Computed values

With r2SCAN meta-GGA, we obtain for CsKWO2F4 (space group Cm) (+3% biaxial strain in (001), no Poisson relaxation) a minimum optical phonon frequency ω_min at the Γ point (imaginary modes negative) of 27.49 1/cm, an average ε_∞ of 2.342 and a zero-frequency electronic refractive index (directional average) of 1.530.
With M06-SX, we obtain for ordered YSc0.5Ga0.5N2 (space group Pmmm) (at the lattice parameters of Y2ScInN4) a calculated direct gap E_g,dir of 1.702 eV.
With HSE06 hybrid DFT, we obtain for PtPd2Al (space group P4/mmm) an electronic DOS in a window of about ±0.2 eV centered on the Fermi energy of 0.535 states/eV per atom, a mean Fermi velocity ⟨v_F⟩ of 4.743 10⁵ m/s, a G_Hill of 66.99 GPa, an aggregate Young's modulus Y (VRH) of 180.7 GPa, an elastic tensor component C11 of 249.6 GPa and an elastic tensor component C12 of 169.1 GPa.
With GGA-PBEsol, we obtain for SrCaAgP (space group F-43m) a longitudinal wave velocity of the polycrystalline aggregate of 4.300 km s⁻¹, a transverse wave speed c_T in a polycrystalline solid of 2.449 km s⁻¹ and a θ_D from the mean sound velocity of 281.0 K.
Calculations on ordered Cd0.5Mg0.5S (space group P4/mmm) with WC yield a minimum optical phonon frequency ω_min at the Γ point (imaginary modes negative) of 72.89 1/cm.
With r2SCAN meta-GGA, we obtain for GaAlP2 (space group P-4m2) (+1% biaxial strain in the (001) plane) (remark: without LO-TO splitting) a highest optical phonon frequency at Γ of 435 1/cm.
With r2SCAN meta-GGA, we obtain for TaRuAgNi (space group Pmmm) a resistivity ρ at 300 K of 14.6 μΩ·cm.
With GGA-PBEsol, we obtain for InAuSn (space group F-43m) a θ_D from the mean sound velocity of 152.5 K.
With HSE06 hybrid DFT, we obtain for Zn4Pd2GaAl (space group P-6m2) an electronic DOS in a window of about ±0.2 eV centered on the Fermi energy of 0.200 states/eV per atom.
Calculations on ZrV4W (space group F-43m) with PET-MAD-S 1.6 (machine-learned potential) yield a heat of formation of 0.04 eV atom⁻¹.
Calculations on HfAuCu4 (space group F-43m) (+2% biaxial strain in (001), no Poisson relaxation) with r2SCAN meta-GGA yield a mean NN distance of 2.592 Å, a shortest Au nearest-neighbour distance of 2.863 Å and a distance from gold to the furthest atom in its first coordination sphere of 3.023 Å.
Calculations on 1T-MoTe2 (space group P-3m1) (on the lattice of VTe2) with rVV10 yield a mean NN distance of 2.789 Å and an average distance from the Mo site to its 6 nearest neighbors of 2.789 Å.